First-principles data

At the one-shot HSE06 on r2SCAN+rVV10 orbitals and geometries level, a polar o-phase (Pca21) HfO2 (101) film with 8 layers of metal ions and vacuum on both sides (bulk P along [001], 3 surface oxygen per face per 36 Å² cell replaced, each by 2 fluorine atoms) (remark: this method missed its lab check; it may have no barrier to the lower form; only metastable; the k-mesh can miss a band edge) shows an ionisation energy (from the bulk band edge, polarization's positive face) of 9.64 eV and an ionisation energy (from the bulk band edge, polarization's negative face) of 11.22 eV.
At the one-shot HSE06 on r2SCAN+rVV10 orbitals and geometries level, a free-standing (101) film of 2 cation layers cut from rutile (P42/mnm) TiO2 (bare) (remark: this method missed its lab check; the k-mesh can miss a band edge) shows an ionisation energy (from the bulk band edge, mean of both faces) of 7.23 eV.
According to r2SCAN+rVV10, a slab model of the tetragonal ZrO2 (110) surface (P42/nmc, free-standing, 5 cation layers) (Miller indices referred to a 3.6 × 3.6 × 5.2 Å cell, clean surface, symmetry-constrained) (remark: not checked against measurements; keeps its phase only while its symmetry is held; the k-mesh can miss a band edge) has an ionisation energy (mean of both faces) of 7.40 eV, an electron affinity (mean of both faces) of 3.84 eV and a calculated band gap (counting any surface states) of 3.56 eV.
According to HSE06 on r2SCAN+rVV10 geometries, an M-phase (P21/c) Hf0.5Zr0.5O2 (010) film with 2 layers of metal ions and vacuum on both sides (alternating Hf and Zr planes, bare surfaces) (remark: this method missed its lab check; it may have no barrier to the lower form; only metastable; the k-mesh can miss a band edge) has an ionisation energy (from the bulk band edge, face with the higher vacuum level) of 8.45 eV and an ionisation energy (from the bulk band edge, face with the lower vacuum level) of 8.22 eV.